Computed values

Within LDA, ordered Cd0.25Mg0.25Zn0.5O (Amm2) (remark: doubtful: it includes the strain energy of another functional's geometry) is found to have an energy of mixing from CdZn3O4 and CdMg3O4 in the Amm2 structure of -3.458 meV/atom.